{"formula": "Si", "case": "S_Si-Ni_i pair, charge +1, spin 1/2, about C1 symmetry, nucleus: Si with 1 S at 2.32 Å and 3 Si at 2.34 to 2.37 Å, 4.21 Å from the atom with the most spin", "xc": "HSE06", "net spin on the atom (in its Voronoi cell) [electrons]": 0.049, "net s spin on the atom (in its PAW sphere) [electrons]": 0.001, "net p spin on the atom (in its PAW sphere) [electrons]": 0.016, "net d spin on the atom (in its PAW sphere) [electrons]": 0.001}
{"formula": "monoclinic HfO2", "case": "C_O-Y_Hf pair, charge +2, spin 1/2, on the O site with 3 Hf at a mean 2.08 Å, about C1 symmetry, nucleus: Hf with 6 O at 2.06 to 2.22 Å and 1 C at 2.30 Å, 2.3 Å from the atom with the most spin", "xc": "HSE06", "net spin on the atom (in its Voronoi cell) [electrons]": 0.096, "net s spin on the atom (in its PAW sphere) [electrons]": 0.001, "net p spin on the atom (in its PAW sphere) [electrons]": 0.006, "net d spin on the atom (in its PAW sphere) [electrons]": 0.081}
{"formula": "4H-SiC", "sg": "P63mc", "case": "F_C-Si_C pair, 4H polytype, charge 0, spin 1/2, on the quasi-cubic site of C and the quasi-cubic site of C, about C1 symmetry, nucleus: Si with 4 C at 1.85 to 1.90 Å, 2.97 Å from the atom with the most spin", "xc": "HSE06", "net spin on the atom (in its Voronoi cell) [electrons]": 0.016, "net s spin on the atom (in its PAW sphere) [electrons]": 0.003, "net p spin on the atom (in its PAW sphere) [electrons]": 0.002, "net d spin on the atom (in its PAW sphere) [electrons]": 0.004}
{"formula": "hexagonal La2O3", "sg": "P-3m1", "case": "N_O-Si_La pair, charge -1, spin 1/2, on the O site with 4 La at a mean 2.39 Å, about C1 symmetry, nucleus: La with 7 O at 2.33 to 2.85 Å, 3.76 Å from the atom with the most spin", "xc": "PBEsol on HSE06 geometries", "remark": "this charge is never the stable one; the cell is far too small for this state", "net spin on the atom (in its Voronoi cell) [electrons]": 0.110}
{"formula": "monoclinic ZrO2", "sg": "P21/c", "case": "Au_Zr center, charge -2, spin 1/2, about C1 symmetry, nucleus: Zr with 7 O at 2.00 to 2.28 Å, 3.67 Å from the atom with the most spin", "xc": "PBEsol on HSE06 geometries", "net spin on the atom (in its Voronoi cell) [electrons]": 0.011}
{"formula": "ordered Hf0.5Zr0.5O2", "sg": "Pc", "case": "Sc_Hf-Sr_Hf pair, polar orthorhombic phase, Hf and Zr in alternate (001) planes, charge 0, spin 1/2, about C1 symmetry, nucleus: Hf with 7 O at 2.02 to 2.24 Å, 2.1 Å from the atom with the most spin", "xc": "r2SCAN on HSE06 geometries", "remark": "a lower, rearranged state exists", "net spin on the atom (in its Voronoi cell) [electrons]": -0.012}
{"formula": "rutile TiO2", "sg": "P42/mnm", "case": "Al_Ti-H_i pair, charge -1, spin 1/2, about C1 symmetry, nucleus: Al with 6 O at 1.87 to 1.97 Å, part of the defect, 3.49 Å from the atom with the most spin", "xc": "DD-PBE0 on HSE06 geometries", "net spin on the atom (in its Voronoi cell) [electrons]": 0.000}